First-principles data

Within RPBE//rev-vdW-DF2, MoOI(ads) → MoO(ads) + I(ads) on Si-terminated Mo$_{5}$Si$_{3}$(110) (remark: this method puts whole depositions too far uphill) is found to have a reaction energy relative to isolated adsorbed species, without coadsorbate interactions of -0.04 eV.